Simulation summary

crystal & system & method & remark & result \\
\hline
amorphous oxide with a metal composition of In:Ga:Zn = 2:3:1 & O atom (bonded to 2 In and 1 Zn; 3.75 Å from the defect) at interstitial H (charge -1; as a hydroxyl; nearest metals Ga at 2.5 Å, In at 2.5 Å, Ga at 2.6 Å, Ga at 3.0 Å and Ga at 3.0 Å) & LAK on r²SCAN geometries & such values missed their lab check; a learned potential made the glass; it may ionize in a larger cell; metals trap two of the electrons, and in HSE06 such forms are almost never as stable as charge +1 & quadrupole coupling C_Q of ¹⁷O 2.93 MHz \\
8-formula-unit anatase TiO$_2$ cell containing 1 substitutional Bi_Ti and 1 interstitial H_i & most stable ordering identified (P1), optimized at zero stress, undistorted anatase axes labeled so that a ≤ b, single-domain state at 0 K and fixed strain & LDA & the same calculation in r2SCAN+rVV10 missed its lab check; the cell is polar, so this may be a frozen ferroelectric's response & mean static permittivity 34.1; static permittivity along a 41.4; static permittivity along b 33.9; static permittivity along c 27.1 \\
bare TiN(100) & reaction [C2H5O]* + Ru(EtCp)(dmpd) → dmpd* + [C2H5O]Ru(EtCp) (Ru(EtCp)(dmpd) = (2,4-dimethylpentadienyl)(ethylcyclopentadienyl)ruthenium) at a full inhibitor layer of ethanol (bound by EtOH → C2H5O* + ½ H2; 6.7 per nm²), 1.78 nm² cell, gas at 10 Pa & transition-state theory on r²SCAN+rVV10 & not checked against measurements; from a constrained structure, not a true saddle; its electronic state is in doubt; with estimated vibrations & log10 of the prefactor of the reaction from the adsorbed state in s⁻¹ (250 °C) 13.6; log10 of the rate constant of the reaction from the adsorbed state in s⁻¹ (250 °C) -46.7 \\
Ta-O cleavage by aqueous HO$_2$⁻ (O-O bond preserved) in a TaO(OH)$_2$-OTaO(OH)$_2$ cluster representing Ta$_2$O$_5$ & pathway with the entering group first bound to the metal, at 1 M etchant with 3 more explicit waters & ωB97M-V/SMD//B3LYP-D4 & this method missed its lab check; includes the metal's uptake of water; the metal may hold too few waters; forms with a further bridge, which can be much lower, were left out & Gibbs energy of the reactant complex relative to the separated reactants (25 °C) -88.3 kJ/mol; Gibbs energy of the first intermediate relative to the separated reactants (with the bond whole and a new group other than water on the metal, 25 °C) -120.3 kJ/mol; Gibbs energy of the second intermediate relative to the separated reactants (with the bond whole and a new group other than water on the metal, 25 °C) -112.1 kJ/mol; Gibbs energy of the third transition state relative to the separated reactants (Ta-O forms and 2 H transfers, 25 °C) -105.9 kJ/mol; Gibbs energy of the third intermediate relative to the separated reactants (with the bond whole and a new group other than water on the metal, 25 °C) -143.4 kJ/mol; Gibbs energy of the product complex relative to the separated reactants (25 °C) -87.7 kJ/mol \\